DFT results

| crystal | space group | case | method | remark | substitution energy [eV] |
|---|---|---|---|---|---|
| LiLa<sub>2</sub>CuO<sub>2</sub>S<sub>2</sub> | P-4m2 | point defect Mg<sub>Cu</sub>, site fraction 1/4 | MACE-MPA-0 (machine-learned potential) | - | -0.92 |
| VFeIrPt | Pmmm | point defect Ru<sub>Fe</sub>, site fraction 1/8 | r2SCAN meta-GGA | doubtful | 0.38 |
| TiNiAl5 | R3m | Si substituting for Al (site 5 of 5), 1 in 20 | mBEEF | doubtful: it includes the strain energy of another functional's geometry | 0.21 |
| Bi4As2S3 | P-3m1 | Se substituting for As, 1 in 8 | SG4 | doubtful: it includes the strain energy of another functional's geometry | -0.44 |
| Ag2CO3 | P21/m | Co substituting for C, 1 in 6 | r²SCAN+rVV10 | doubtful: it includes the strain energy of another functional's geometry | 2.96 |
| Mg<sub>2</sub>CuGaSe<sub>4</sub> | I-42m | point defect Cl<sub>Se</sub>, site fraction 1/20 | vdW-DF-cx | doubtful: it includes the strain energy of another functional's geometry | 0.29 |
| Sc<sub>4</sub>AsSe<sub>3</sub> | I4/mmm | point defect P<sub>As</sub>, site fraction 1/4 | GGA-PBEsol | - | -0.42 |
| Pd<sub>5</sub>Au<sub>4</sub>Ag<sub>2</sub> | P-1 | point defect Pt<sub>Ag</sub>, site fraction 1/6 | GGA-PBEsol | - | 0.35 |
| La<sub>5</sub>CSe<sub>4</sub> | I4 | point defect S<sub>Se</sub>, site fraction 1/12 | PET-MAD-S 1.6 (machine-learned potential) | - | -0.33 |
| LuPdAl | P31m | point defect Au<sub>Pd</sub> (6-fold site), site fraction 1/9 | SevenNet-0 (machine-learned potential) | doubtful: it relaxed to a cell whose proportions differ from the given one's by over 8% | 0.46 |
| Ba<sub>5</sub>In<sub>2</sub>Sn | Fmmm | point defect Sb<sub>Sn</sub>, site fraction 1/4 | r²SCAN+SOC | doubtful: it includes the strain energy of another functional's geometry | -1.18 |
| In<sub>6</sub>Al<sub>2</sub>P<sub>7</sub>Sb | R3m | point defect Pb<sub>In</sub> (site 2 of 6), site fraction 1/18 | DFT-LDA | doubtful: it includes the strain energy of another functional's geometry | 1.60 |
| SrScPd<sub>2</sub>Al | I-4m2 | point defect Sn<sub>Al</sub>, site fraction 1/5 | r²SCAN+SOC | doubtful: it includes the strain energy of another functional's geometry | -0.14 |
| Li<sub>8</sub>N<sub>2</sub>Te | I4<sub>1</sub>md | point defect P<sub>N</sub>, site fraction 1/8 | SevenNet-0 (machine-learned potential) | - | -0.03 |
| anticotunnite magnesium silicide | - | point defect Ga<sub>Si</sub>, site fraction 1/16 | r2SCAN meta-GGA | - | 0.20 |
| Mo<sub>2</sub>Ru<sub>3</sub>Ni<sub>3</sub> | P-6m2 | point defect Pt<sub>Ru</sub>, site fraction 1/9 | r²SCAN+rVV10+SOC | doubtful: it includes the strain energy of another functional's geometry | -0.62 |
| L10 PtMn | - | point defect Ag<sub>Mn</sub>, site fraction 1/16 | r2SCAN meta-GGA | - | 1.49 |
| Mg2Rh5GaB2 | P4/mbm | Cl substituting for B, 1 in 8 | GGA-PBEsol | - | 4.02 |
| In6GaSb7 | C2/m | Hg substituting for In (site 1 of 3), 1 in 18 | DFT-LDA | doubtful: it includes the strain energy of another functional's geometry | 0.26 |
| RuO<sub>2</sub> (ruthenium dioxide) | Pa-3 | point defect Rh<sub>Ru</sub>, site fraction 1/8 | r2SCAN meta-GGA | - | 0.39 |
| Cs<sub>4</sub>Au<sub>2</sub>AsBi | Amm2 | point defect Ge<sub>Bi</sub>, site fraction 1/4 | SOGGA | doubtful: it includes the strain energy of another functional's geometry | 0.99 |
| Na<sub>5</sub>NpO<sub>6</sub> | C2/m | point defect Cl<sub>O</sub> (site 1 of 2), site fraction 1/18 | HSE06 hybrid DFT | doubtful: it includes the strain energy of another functional's geometry | 0.00 |
| LiYbW<sub>2</sub>O<sub>8</sub> | P2/c | point defect N<sub>O</sub> (site 1 of 4), site fraction 1/32 | GGA-PBEsol | doubtful | 4.94 |
| Mg<sub>2</sub>SiO<sub>4</sub> (magnesium orthosilicate) | P-3m1 | point defect Bi<sub>Mg</sub> (site 2 of 2), site fraction 1/12 | DFT-LDA | doubtful: it includes the strain energy of another functional's geometry | 8.03 |